We ran HSE06 hybrid DFT on Be₄Te₃Se (space group Amm2, orthorhombic) (+2% equibiaxial strain in (010)) and found that its largest Be–ligand distance in the first coordination shell is 2.518 Å and its out-of-plane strain normal to (010) is -1.680 %.